CuRh in #187 was studied in MACE-MPA-0 (machine-learned potential), where its Voigt–Reuss–Hill shear modulus equals 73.44 GPa, its Hill-averaged Young's modulus equals 194.9 GPa, its stiffness matrix element C11 equals 317.3 GPa, its stiffness matrix element C12 equals 166.8 GPa, its stiffness matrix element C13 equals 106.6 GPa and its stiffness matrix element C33 equals 300.5 GPa.
CuBiO2 in P4mm was studied in GGA-PBEsol, where its calculated E_gap equals 0.0 eV.